Calculated properties

We ran HSE06-D3(BJ)//r2SCAN+rVV10 on a neutral Se atom on P's site in H-covered InP(001)-2×2 (one H on each dimer, 1.39 nm² cell) (remark: r2SCAN+rVV10 missed its lab check; includes a rearrangement of the surface) and found that its segregation energy from the ninth atomic layer to the top atomic layer (a covered site) (negative if favourable) is -0.16 eV.